When a surface Ir atom (bonded to 9 Ir, and to F of the adsorbate; 1.3 Å below the adsorbate-free surface's top heavy atom) beside reacted HF (split into F (on Ir) and H (on O)) on O-covered Ir(111) (0.25 ML, fcc sites, 2×2) (at a coverage of 0.98/nm²) is calculated with r2SCAN on r2SCAN+rVV10 geometries (remark: other products may be lower), the Bader charge of Ir (ground state) is 0.27 e and the Bader charge of Ir (with the core hole, counting its charge) is 0.09 e.
We ran r²SCAN on an additional iridium atom in the amorphous Al₂O₃ matrix (charge +3 e, most stable site in each amorphous cell, cell-averaged) (remark: a learned potential made the glass) and found that its Bader charge of Ir is 1.29 e and its net spin moment is 0 μB.
When an additional iridium atom in the amorphous Ti₄₂C₁₇N₄₁ matrix (largest interstitial voids as initial sites, relaxed, arithmetic mean over sites) is calculated with r²SCAN (remark: a learned potential made the glass), the Bader charge of Ir (at rest) is -0.27 e, the Bader volume of Ir (at rest) is 20.7 Å³, the magnetic moment of Ir (at rest) is 0.0 μB and the distance from Ir to its nearest atom (at rest) is 2.01 Å.
When Ir adatom on a free-standing 1T-PtS₂ monolayer containing a single top-layer S vacancy (as adsorbed, bottom-side approach) is calculated with r2SCAN+rVV10, the Bader charge of Ir is 0.36 e, the Hirshfeld moment of Ir is 0.13 μB, the net spin moment is 1 μB, the shortest Ir-S distance is 2.19 Å and the shortest Ir-Pt distance is 2.64 Å.
When an additional iridium atom in the amorphous Mo₂C matrix (largest interstitial voids as initial sites, relaxed, arithmetic mean over sites) is calculated with r²SCAN (remark: a learned potential made the glass), the Bader charge of Ir (at rest) is -0.79 e, the Bader volume of Ir (at rest) is 17.8 Å³, the magnetic moment of Ir (at rest) is 0.0 μB and the distance from Ir to its nearest atom (at rest) is 2.12 Å.
When one iridium atom on free-standing monolayer 1H-MoS₂ with oxygen in place of one sulfur of the upper face (as adsorbed, bottom-side approach) is calculated with r2SCAN+rVV10, the Bader charge of Ir is 0.19 e, the Hirshfeld moment of Ir is 0.55 μB, the net spin moment is 1 μB, the shortest Ir-S distance is 2.22 Å and the shortest Ir-Mo distance is 2.67 Å.
When one excess Ir atom in hydrogenated a-SiN at 20 at.% H (charge +2 e, most stable site in each amorphous cell, cell-averaged) is calculated with r²SCAN (remark: the glass is a bond-switching model; charge or spin leaves the guest in some cells), the Bader charge of Ir is -0.07 e and the net spin moment is 1 μB.
When an additional iridium atom in the amorphous Si₃N₄ matrix (in charge state 0, mean value across supercells) is calculated with r²SCAN (remark: a learned potential made the glass), the Bader charge of Ir (at the transition state of migration) is -0.48 e, the net spin moment (at the transition state of migration) is 1 μB, the distance from Ir to its nearest atom (at the transition state of migration) is 2.09 Å and the strain energy of the glass (at the transition state of migration) is 3.19 eV.
We ran r²SCAN on an extra Ir atom in amorphous Ni60Nb40 (relaxed from the largest voids, mean over sites) (remark: a learned potential made the glass) and found that its Bader charge of Ir (at rest) is -1.31 e, its Bader volume of Ir (at rest) is 19.2 Å³, its magnetic moment of Ir (at rest) is 0.0 μB and its distance from Ir to its nearest atom (at rest) is 2.47 Å.
We ran r2SCAN+rVV10 on Ir adatom on free-standing 1L 1H-WSe₂ with one V_W point defect (at its adsorption site for approach from above) and found that its Bader charge of Ir is 0.07 e, its Hirshfeld moment of Ir is 0.12 μB, its net spin moment is 3 μB and its shortest Ir-Se distance is 2.29 Å.
We ran r2SCAN+rVV10 on one Ir atom on free-standing graphene with a divacancy whose 4 rim atoms each carry one H (where it lands) and found that its Bader charge of Ir is 0.56 e, its shortest Ir-H distance is 1.78 Å and its shortest Ir-C distance is 2.03 Å.
When Ir substituting for Al at an intrinsic stacking fault (ISF) on (111) in aluminum (Al) (Fm3̄m) is calculated with r2SCAN (VASP) (remark: a relaxation didn't converge), the Bader charge of Ir (on the site nearest the fault plane) is -4.0 e, the shortest Ir-Al distance (on the site nearest the fault plane) is 2.700 Å, the displacement of Ir off its site (on the site nearest the fault plane) is 0.07 Å, the Bader charge of Ir (far from the fault) is -4.1 e, the shortest Ir-Al distance (far from the fault) is 2.754 Å and the displacement of Ir off its site (far from the fault) is 0.00 Å.